Calculated properties

Formula	Space group	Method	Logarithmic average phonon frequency ω_log [meV]	λ⟨ω²⟩ [meV²]
HfZrCu2Ga2	P-6m2	PBEsol	15.0	62